We ran PET-OMAD-S (machine-learned potential) on InBP2 (P-4m2) and found that its c44 is 76.87 GPa.
When AlInN2 (R3m) (under 3 GPa) is calculated with GGA-PBEsol (remark: doubtful), the average electronic part of the relative permittivity is 6.509.
When Pt3RuSi4Zr4 (Pm) is calculated with SevenNet-0 (machine-learned potential), the K_0 is 179 GPa.
We ran DFT-LDA on Cd3S4Zn (P3m1) (in the unit cell of Cd3ZnSe4) and found that its calculated minimum direct band gap is 0.675 eV.